{"formula": "tetragonal Al2 Ga5 In1 P8", "sg": "I-4", "xc": "SevenNet-l3i5 (machine-learned potential)", "bulk modulus K [GPa]": 72}
{"formula": "MoSeTe", "sg": "Pm", "xc": "PBE+D3(BJ)", "bulk modulus K [GPa]": 49}
{"formula": "trigonal Au2 Cu9 Pt1", "sg": "P-3m1", "xc": "EAM (force field)", "bulk modulus K [GPa]": 100}
{"formula": "monoclinic Cd1 Mg1 O6 Zn4", "sg": "Cm", "xc": "MACE-MPA-0 (machine-learned potential)", "bulk modulus K [GPa]": 116}
{"formula": "orthorhombic Al3 As1 P2", "sg": "Imm2", "xc": "SevenNet-0 (machine-learned potential)", "bulk modulus K [GPa]": 85}
{"formula": "orthorhombic As1 Mg3 Sb1", "sg": "Cmme", "xc": "PET-OMat-S (machine-learned potential)", "bulk modulus K [GPa]": 43}
{"formula": "orthorhombic Al2 As1 Ga2 P3", "sg": "Amm2", "xc": "PET-OMat-S (machine-learned potential)", "bulk modulus K [GPa]": 75}
{"formula": "tetragonal Ge1 Si3 Sn2", "sg": "I-4m2", "xc": "MACE-MPA-0 (machine-learned potential)", "bulk modulus K [GPa]": 68}
{"formula": "trigonal C2 Pb1 Si1", "sg": "P3m1", "xc": "GGA-PBE", "bulk modulus K [GPa]": 134}
{"formula": "rhombohedral Mo1 Ta1 W3 Y1", "sg": "R3m", "xc": "MACE-MPA-0 (machine-learned potential)", "bulk modulus K [GPa]": 207}
{"formula": "cubic Bi1 K3 O3", "sg": "P2_13", "xc": "MACE-MPA-0 (machine-learned potential)", "bulk modulus K [GPa]": 23}
{"formula": "monoclinic O6 Sn5 Zn1", "sg": "Pm", "xc": "SevenNet-l3i5+D3(BJ) (machine-learned potential)", "bulk modulus K [GPa]": 33}
{"formula": "hexagonal Cl3 Rb1 Zn1", "sg": "P6_3/mmc", "xc": "MACE-MPA-0+D3(BJ) (machine-learned potential)", "bulk modulus K [GPa]": 21}
{"formula": "orthorhombic Co1 Fe1 In1 Zr2", "sg": "Cmmm", "xc": "PET-OMat-S (machine-learned potential)", "bulk modulus K [GPa]": 125}
{"formula": "monoclinic Al1 As1 Ga1 Sb1", "sg": "Cm", "xc": "PET-OMat-S (machine-learned potential)", "bulk modulus K [GPa]": 54}
{"formula": "monoclinic Ge2 O8 Si1 Sn1", "sg": "Pm", "xc": "r²SCAN", "bulk modulus K [GPa]": 254}